Computed values

Compound & Symmetry & System & Method & Remark & Result \\
\hline
m-ZrO$_2$ & - & Se substitutional on O, O site with 4 Zr ligands, mean bond length 2.21 Å, net spin moment 1 μB when the charge is +5 and 0 μB when it is +4 & HSE & it has rearranged away from the named sites; one charge is never the lowest (negative U); an unsure charge correction; the host itself traps this carrier about as well & trap level E$_t$ − E$_v$ (5+/4+) 0.29 eV; trap depth E$_c$ − E$_t$ (5+/4+) 5.00 eV \\
gaseous Mo(NtBu)2Br2 & - & name: dibromobis(tert-butylimido)molybdenum & G0W0@ωB97X-D3(BJ)//ωB97X-D3(BJ) & not checked against measurements & binding energy of occupied level 19 counted down from the HOMO, degenerate levels counted once 22.7 eV; binding energy of occupied level 20 counted down from the HOMO, degenerate levels counted once 23.2 eV; binding energy of occupied level 21 counted down from the HOMO, degenerate levels counted once 23.3 eV; binding energy of occupied level 22 counted down from the HOMO, degenerate levels counted once 27.1 eV \\
HfZrO4 & Pc & F on O's site next to La on Hf's site, polar orthorhombic phase, Hf and Zr in alternate (001) planes, charge +1, spin 1/2, on the O site with 1 Hf and 2 Zr at a mean 2.11 Å, about C1 symmetry, nucleus: O with 2 Hf at 2.03 to 2.15 Å and 1 Zr at 2.16 Å, 4.55 Å from the atom with the most spin & HSE & a lower, rearranged state exists & principal component of A(¹⁷O) with the smallest absolute value 0.32 MHz; ¹⁷O HFC principal value A$_{ii}$ (second largest in magnitude) 0.41 MHz; oxygen-17 hyperfine interaction tensor eigenvalue farthest from zero -10.6 MHz; core-polarization contribution to the ¹⁷O isotropic hyperfine coupling constant 3.00 MHz \\
subsurface interstitial C under the Sc-terminated ScSi(010) surface & - & axes c < a < b, 1.7 C atoms/nm², most stable site up to 2.15 Å deep & r²SCAN+rVV10 on rescaled rev-vdW-DF2 geometries & the same calculation in rev-vdW-DF2 missed its lab check on pure metals; a host atom moved far off its site & E$_{abs}$(C) relative to gas-phase CH$_4$ minus 2 H$_2$ (negative = energetically favorable) 2.12 eV; relative energy vs. surface C -0.55 eV \\
AlN(10-10) surface with each top-layer Al capped by one NH$_2$ and each top-layer N by one H & - & band of the N-C stretch of CH3 bonded to N (mixed with the C-C stretch of CH3 bonded to C; the 3rd highest in wavenumber of 3 such; 2 modes per cell) at the reacting site after the step N-H* + Hf(NEtMe)4 → N-Hf(NEtMe)3* + HNEtMe, supercell cross-section 0.9 nm² & rev-vdW-DF2 & the product may have lower forms & mean internuclear distance r of the bonds taking part in the stretch 1.463 Å \\
NH$_2$* decomposition into NH* and H* on rhodium (211) precovered with 9.4 NH nm⁻² & - & cell cross-section 1.07 nm^2 & optB88-vdW//rev-vdW-DF2 & not checked against measurements & reaction energy E$_{rxn}$, non-interacting separate adsorbates 0.90 eV \\
gas-phase dissociative electron attachment e⁻ + AsH(NEtMe)2 → AsH(NEtMe)⁻ + NEtMe & - & - & B2GP-PLYP-D3(BJ)//ωB97X-D3(BJ) & not checked against measurements & thermochemical threshold at 0 K 1.42 eV \\
MoN & Pnma, orthorhombic & Mg substitutional on Mo & r²SCAN & - & QTAIM atomic charge q(Mg) 1.71 e; Mg magnetic moment 0 μB; defect relaxation volume -0.8 Å^3; shortest magnesium-nitrogen distance 2.13 Å; shortest magnesium-molybdenum distance 2.76 Å \\
bare (0001) face of beta-Si$_3$N$_4$ & - & C atom (bonded to 2 H, N and C; C-N 1.49 Å, C-C 1.52 Å) of intact adsorbed SiH2(NEt2)2, at a coverage of 0.67/nm² & PBEsol ΔSCF on r²SCAN+rVV10 geometries & not checked against measurements; the surface is metastable, as it has a lower form; partly dissociated, with a bond stretched by over 18%; at best metastable, as a reacted form is lower & C 1s core-electron binding-energy shift referenced to the C with 2 H, N and C neighbours in gas-phase bis(diethylamino)silane -0.36 eV \\
NiSi & Pnma, orthorhombic & Pt-C complex (substitutional Pt and off-center substitutional C on two Ni sites), MnP structure, supercell of 96 lattice sites, interatomic distance 3.47 Å, site-to-site distance 3.34 Å, 1 shared host neighbour(s), C bonded to 4 Si and 1 Ni & r²SCAN & - & change in relaxation volume upon pair formation 0.0 Å^3; maximum displacement d$_{max}$ of the host atoms 0.62 Å; QTAIM atomic charge q(Pt) -1.65 e; shortest platinum-silicon distance 2.37 Å; off-center displacement of Pt 0.03 Å; QTAIM atomic charge q(C) -2.55 e \\
interstitial hydrogen in amorphous indium tin zinc oxide (In:Sn:Zn = 1:1:1) & - & charge: -1, species: hydroxyl, metal neighbors of O: In 2.06 Å, Zn 2.21 Å, In 2.26 Å, H to next O: 1.88 Å & r²SCAN & a learned potential made the glass; this method's wavenumbers just missed their lab check & O-H stretching mode frequency (harmonic) 3551 cm-1; bond length d(O-H) 0.972 Å; QTAIM charge of H 0.59 e \\
RuO$_4$ adsorbed on freestanding monolayer h-BN & - & undissociated, 0.74 molecules/nm² & RPBE-D3//r²SCAN+rVV10 & not checked against measurements & adsorption energy E$_{ads}$ (negative = exothermic) -0.37 eV \\
aqueous-phase Si-O bond breaking of the silylated oxide or low-k film cluster model Si(OH)$_3$-OSi(CH$_3$)$_3$ by HF & - & microsolvated by 3 extra waters, 1 mol/L etchant, associative route & ωB97M-V/SMD//B3LYP-D4 & this method missed its lab check & complexation free energy at 25 °C (reactant complex minus separated reactants) 19.7 kJ mol⁻¹; ΔG$_{TS1}$ vs. isolated reactants (Si–F bond making plus 2 H transfers, T = 25 °C) 62.7 kJ mol⁻¹; Gibbs energy change from the separated reactants to the first intermediate (adduct) at 25 °C 53.4 kJ mol⁻¹; Gibbs energy ΔG of the 2nd intermediate (addition complex) relative to the infinitely separated reactants at 25 °C 34.7 kJ mol⁻¹; ΔG(separated reactants → Si-O cleavage TS3) at 25 °C 41.0 kJ mol⁻¹; ΔG$_{PC}$ relative to isolated reactants (T = 25 °C) 14.8 kJ mol⁻¹ \\
(101) surface of α-cristobalite SiO$_2$ with a single-silanol density of 4.9 nm⁻² & - & O atom (in Cl2HO3Si; bonded to H and O; accepting an H bond from O, donating an H bond to O) of the adsorbed product of the step O-SiHCl2* + O3 → O-SiCl2(OOOH)* (earlier: SiHCl3 binds at O-H and loses Cl as HCl), at a coverage of 0.61/nm² & r²SCAN ΔSCF on r²SCAN+rVV10 geometries & its lab check passed, but had no case like this; the product may have lower forms & O 1s initial-state shift vs. the substrate line 1.77 eV \\
Ge(110), with one H on each top Ge atom & - & etch step (*Ge)(*GeH)2Ge(NH2) + HF(g) → (*Ge)(*GeH)GeF(NH2) + *GeH2 (HF breaking the Ge-Ge chain bond), 1.36 nm² cell & RPBE//r²SCAN+rVV10 & r2SCAN+rVV10 missed its lab check on barriers & activation energy from the adsorbed state 2.42 eV; E(TS) − E(separated reactants) 2.00 eV; backward activation energy E$_a$,b 0.72 eV \\
zinc-blende ZnS & F-43m & interstitial Li, with the pure elements as reservoirs & HSE & a lower state may be missing; not checked against measurements & formation energy with the Fermi level at midgap -0.76 eV; q minimizing the formation energy E$_f$(q) at E$_F$ = E$_g$/2 above the VBM 1 e; charge-state +1 formation energy (E$_F$ at the VB maximum) -2.44 eV \\
amorphous HfO2 on amorphous InGaZn4O7 & - & O atom (bonded to 1 Zn at 1.99 Å and 3 In at 2.13 to 2.40 Å; 4.7 Å from the defect's centre; 4.4 Å into the amorphous InGaZn4O7 from the interface) at an O vacancy with added NH (charge 0; 1.2 Å into the amorphous InGaZn4O7 from the interface) in a stack & r²SCAN ΔSCF on HSE06 geometries & atoms' shifts narrowly missed their lab check; one small model of the interface & O 1s binding energy shift relative to the average inside the defect-free amorphous InGaZn$_4$O$_7$ -0.08 eV \\
gaseous WO(NMe2)2 & - & name: bis(dimethylamido)oxotungsten & binary-encounter-Bethe (BEB) theory on G0W0 levels//ωB97X-D3(BJ) & not checked against measurements & total electron ionization cross section at 8 eV 0.658 Å²; total electron ionization cross section at 10 eV 1.55 Å²; total electron ionization cross section at 12 eV 2.79 Å²; total electron ionization cross section at 15 eV 5.26 Å²; total electron ionization cross section at 20 eV 10.4 Å²; total electron ionization cross section at 30 eV 17.7 Å² \\
aqueous conversion of [Ce(C7H5O2)(H2O)7]²⁺ (capped square antiprismatic, doublet, ligand bound by 2 carboxyl O) to [Ce(C7H5O2)(H2O)6]²⁺ (dodecahedral, doublet, ligand bound by 2 carboxyl O) & - & balanced by liquid water; ligand, in any protonation state: benzoate & PBE0-D3(BJ)/SMD//B3LYP-D4 with no outer waters & not checked against measurements & standard Gibbs energy change at 25 °C -1.2 kJ mol⁻¹ \\
HCHO* → HCO* + H* on Ru(0001) at a precoverage of 1.3 COD per nm² & - & 1.59 nm² cell, cod: 1,5-cyclooctadiene & harmonic transition-state theory on r²SCAN+rVV10//rev-vdW-DF2 & the same calculation in rev-vdW-DF2 missed its lab check on clean surfaces' barriers & log10 of the forward rate constant in s⁻¹ at 200 °C 11.8; log10 of the forward rate constant in s⁻¹ at 300 °C 12.1; log10 of the forward rate constant in s⁻¹ at 400 °C 12.3; log10 of the reverse rate constant in s⁻¹ at 300 °C, per site at unit coverages 7.0 \\
reactant complex of the gas-phase abstraction Ni(acac)2 + NH2 → Ni(CH3C(O)CHC(CH2)O)(acac) + NH3 & - & quartet; acac: acetylacetonate & ωB97M-V//ωB97X-D3(BJ) & not checked against measurements; a ground state's spin is unsure & enthalpy relative to the separated reactants at 298 K -64.6 kJ mol⁻¹ \\
NbBr$_5$ + BCl$_3$ → NbBr$_4$Cl + BBrCl$_2$ (gas-phase ligand exchange) & - & - & ωB97X-D3(BJ) & - & Nb-Cl distance (new bond, first product) 2.30 Å; Mayer bond order (MBO) of the newly formed Nb–Cl bond in the first product 1.14; Hirshfeld atomic charge of niobium in product 1 0.63 e; r(B–Br) for the bond formed in the second product 1.90 Å; Mayer bond order of the second product's new boron–bromine bond 1.34; q$_{Hirshfeld}$(B) in product 2 0.14 e \\
dimerized diamond(100)-(2×1) surface with a full monolayer of H, one per dimer atom & - & etch step H2O2(g) → H2O (near the surface, with no covalent bond to it) + O (on a further C and a further H), with the surface's C-H parted (the first reaction of H2O2 near the C-C back bond of (*C)2(*CH)CH), 1.01 nm^2 surface supercell & ωB97M-V//r²SCAN+rVV10 & not checked against measurements & pre-reaction adsorption energy, negative for a bound state -0.22 eV; energy change from the separated reactants to the product -3.20 eV \\
AlSb & F-43m & recoiling Sb atom, bonded to 4 Al, 144-atom cell at 0 K, kicked along [0.32 -0.48 1], 26° from pointing at a bonded neighbour, on a line that passes 1.2 Å from the Al atom 2.4 Å ahead, one trajectory after a recoil of 14.3 eV & r²SCAN molecular dynamics & - & PKA displacement at t = 863.39 fs 0.69 Å; PKA displacement at t = 1291.92 fs 0.23 Å \\